magnesium impurity at the CSL Σ3 (112)[1$\bar{1}$0] symmetric tilt boundary in face-centred cubic rhodium, 0.71 nm² per solute atom / DFT-r2SCAN (remark: not checked against measurements) / E(solute at its most stable site on either fracture surface) − E(solute on a substitutional site in bulk Rh): -0.93 eV
P at the coincidence interface of Rh(111) with Ta-terminated WC-type TaN(0001), one solute atom per 1.00 nm², matched at 16:13 surface cells, rotated by 13.9°, TaN strained by 1.5% and 1.5% / DFT-r2SCAN (remark: not checked against measurements; an idealized interface, with no sites tried inside the TaN; the host has moments that may be an artifact; the conductor would break within itself first) / ΔE$_{seg}$^s, bulk Rh substitutional site → Rh fracture surface (negative if segregation is favored): -1.89 eV